When As on Si's site near the interface of SiO2 on Si0.75Ge0.25(001) strained to Si (1.2 Å into the amorphous SiO2 from interface 1, at a site bonded to 4 O) is calculated with TASK (remark: one site in one model; includes a wider rearrangement of the stack; the same calculation in HSE06 missed its lab check), the Fermi level position above the Si$_{0.75}$Ge$_{0.25}$ VBM where the stable charge state changes between +1 and 0 is 0.09 eV.